First-principles data

With LDA, we obtain for the TiVW (100) surface (#129) (6.2 Å film) an average DOS within approximately ±0.2 eV of the Fermi level of 1.258 states/eV per atom.

Calculations on the (100) surface of Ca2AlF8 (C2/m) (8.8 Å film) with LDA yield an average DOS within approximately ±0.2 eV of the Fermi level of 0.839 states/eV per atom.

Calculations on the (100) surface of FeRhCu2 (I-4m2) (3.7 Å film) with HSE yield an average DOS within approximately ±0.2 eV of the Fermi level of 0.284 states/eV per atom and a maximum local spin moment of 3.595 μB.

Calculations on the PtPdCu2 (110) surface (#225) (6.3 Å film) with GGA-PBEsol (remark: doubtful) yield an average DOS within approximately ±0.2 eV of the Fermi level of 1.349 states/eV per atom.

With HISS+SOC, we obtain for a (100) slab of SrAu2Al2 (about 9 Å thick (on the ordered crystal's own axes)) an average DOS within approximately ±0.2 eV of the Fermi level of 0.454 states/eV per atom.

Calculations on the Ti2NbAl9 (001) surface (#71) (11.5 Å film) with r²SCAN yield an average DOS within approximately ±0.2 eV of the Fermi level of 0.523 states/eV per atom.

With GGA-PBEsol, we obtain for the MgLa2 (001) surface (#63) (14.3 Å film) (remark: doubtful: the cells may differ in a second way, such as a distortion that only some of them made, so their differences needn't come from the stated change) an average DOS within approximately ±0.2 eV of the Fermi level of 1.188 states/eV per atom.

Calculations on the Ru2CoNi2Al3 (11-20) surface (#160) (6.1 Å film) with r²SCAN yield an average DOS within approximately ±0.2 eV of the Fermi level of 0.521 states/eV per atom, a spin polarization ratio near the Fermi energy of -20.37 % and a maximum local spin moment of 2.234 μB.

With r2SCAN+rVV10, we obtain for Hf2Mo2C3 (#12) an average DOS within approximately ±0.2 eV of the Fermi level of 0.391 states/eV per atom.

Calculations on the EuRu2As2 (101) surface (#139) (3.9 Å film) with r²SCAN yield an average DOS within approximately ±0.2 eV of the Fermi level of 0.977 states/eV per atom, a spin polarization ratio near the Fermi energy of 48.47 % and a maximum local spin moment of 6.494 μB.

With r²SCAN, we obtain for a (001) slab of Ag4SnSe5 (about 8 Å thick, with Ti for the outermost Sn) an average DOS within approximately ±0.2 eV of the Fermi level of 0.420 states/eV per atom.

With r²SCAN, we obtain for Fe5CoPt4 (#47) an average DOS within approximately ±0.2 eV of the Fermi level of 0.652 states/eV per atom, a spin polarization ratio near the Fermi energy of -63.36 %, a G_Hill of 74.24 GPa, an isotropic Young's modulus in the Voigt–Reuss–Hill (VRH) scheme of 199.3 GPa, a maximum local spin moment of 3.319 μB and a Poisson's ratio (Voigt–Reuss–Hill average) of 0.342.

Calculations on the Sc6Au5Ag (010) surface (#65) (21.5 Å film) with HSEsol yield an average DOS within approximately ±0.2 eV of the Fermi level of 0.557 states/eV per atom.

Calculations on BaZnIn3 (#107) with r²SCAN yield an average DOS within approximately ±0.2 eV of the Fermi level of 0.342 states/eV per atom.

With r2SCAN+SOC, we obtain for the W5Mo (110) surface (#12) (9.0 Å film) an average DOS within approximately ±0.2 eV of the Fermi level of 0.643 states/eV per atom.

Calculations on the (100) surface of SrRhGa3 (I4mm) (10.8 Å film) with r²SCAN yield an average DOS within approximately ±0.2 eV of the Fermi level of 0.499 states/eV per atom.

With optB88-vdW, we obtain for the CoPt3 (111) surface (#221) (4.4 Å film) an average DOS within approximately ±0.2 eV of the Fermi level of 1.532 states/eV per atom, a spin polarization ratio near the Fermi energy of -45.42 % and a maximum local spin moment of 2.068 μB.

With r²SCAN, we obtain for the Pd5Ge (110) surface (#12) (13.3 Å film) an average DOS within approximately ±0.2 eV of the Fermi level of 0.569 states/eV per atom.

With r²SCAN, we obtain for rock salt GaTe (#225) an average DOS within approximately ±0.2 eV of the Fermi level of 0.400 states/eV per atom and an average band velocity magnitude at E_F of 11.31 10⁵ m/s.

Calculations on the HfTiNbPd (110) surface (#99) (11.5 Å film) with MVS yield an average DOS within approximately ±0.2 eV of the Fermi level of 1.109 states/eV per atom.

With r2SCAN+SOC, we obtain for Ti5Ge (#65) an average DOS within approximately ±0.2 eV of the Fermi level of 0.939 states/eV per atom.

Calculations on Ta2NbRu (#225) with r2SCAN+SOC yield an average DOS within approximately ±0.2 eV of the Fermi level of 0.606 states/eV per atom and an average band velocity magnitude at E_F of 4.928 10⁵ m/s.

Calculations on a (001) slab of LuSn2 (about 8 Å thick, with Sc for the outermost Lu) with HSE12s yield an average DOS within approximately ±0.2 eV of the Fermi level of 0.440 states/eV per atom.

With r²SCAN, we obtain for the La3NiSn (10-10) surface (#194) (19.2 Å film) an average DOS within approximately ±0.2 eV of the Fermi level of 1.020 states/eV per atom.